Q: What does r²SCAN+D3(BJ)-ATM give for KLaSe2 (space group P63/mmc) (remark: without LO-TO splitting)?
A: The highest-frequency Γ mode without LO–TO splitting is 196 cm-1.